r2SCAN predicts that an O atom (neighbours Zn at 1.87 Å (which has 4 O), Zn at 1.97 Å (4 O), In at 2.06 Å (5 O); 2.54 Å from the defect) at interstitial H (charge 0; as H on metal; nearest metals Zn at 1.7 Å, In at 2.2 Å, Zn at 2.5 Å, Ga at 2.8 Å and In at 3.1 Å) in low-density non-crystalline InGaZnO4 (mass density 5.24 g/cm³) (remark: a learned potential made the glass; the structure isn't a minimum in HSE06; this form is never the stable one in HSE06) has a ¹⁷O isotropic hfcc of -27.3 MHz, a ¹⁷O hyperfine coupling Axx (smallest-magnitude principal value) of -10.1 MHz, a ¹⁷O hyperfine principal value (intermediate in magnitude) of -10.3 MHz and a ¹⁷O hyperfine tensor eigenvalue of greatest magnitude of -61.6 MHz.